* ordered GaSe₀.₅S₀.₅, neutral Se-on-Ga antisite defect (SeGa) (next to 1 Ga, 1 S and 2 Se) in a sheet, 32-atom host supercell: HSE06 (remark: doubtful) EA 4.8 eV
* In3B3P5As (space group P3m1): HSE06 mean density of states in a window of roughly ±0.4 eV centred on E_F 0.034 states/eV per atom
* Ca6PtO8 (space group Fm-3m): MS0 threshold energy for strong absorption (10 per micrometer) 4.185 eV, 589 nm reflectivity 12.12 %, RI at 589 nm 2.068, extinction coefficient κ (λ = 589 nm) 0.000, RI at 193 nm 1.850, extinction coefficient κ (λ = 193 nm) 1.321
* ZrZn2Sb (space group I-4m2), (100) surface, 4.0 Å film: r²SCAN surface formation energy 1.2 J/m^2